Calculations on ZrPdAs in Pmmn with r2SCAN meta-GGA yield a ⟨q_Bader⟩(Zr) of 1.56 e, a ⟨q_Bader⟩(Pd) of -0.56 e and a ⟨q_Bader⟩(As) of -0.99 e. Calculations on Rb2SrThSe4 in P2/m with r2SCAN+rVV10 yield an average electron effective mass of 0.79 mₑ. With r2SCAN shifted to the HSE06 gap, we obtain for Li2NpO3 in Cmmm a direct-transition absorption onset at α = 1 × 10⁴ cm⁻¹ of 3.15 eV, a computed energy difference ΔE (absorption onset minus band gap) of 0.06 eV, a direct-transition absorption onset at α = 10 × 10⁴ cm⁻¹ of 3.19 eV, a direct-transition absorption coefficient α(589 nm) of 0.00 per μm and a limiting efficiency of a 0.5-micrometre-thick solar cell based on the direct absorption spectrum of 3.1 %. Calculations on CeBePuN3 in P21/m with r2SCAN meta-GGA yield a Drude plasma frequency of 1.09 eV, a √⟨v_F²⟩ of 0.86 ×10⁵ m/s, a ρ·λ of 40.9 ×10⁻¹⁶ Ω m², a smallest intraband plasma frequency of 0.63 eV, a max. plasma freq. of 1.62 eV and a figure of merit ρλ along the optimal transport axis of 18.9 ×10⁻¹⁶ Ω m².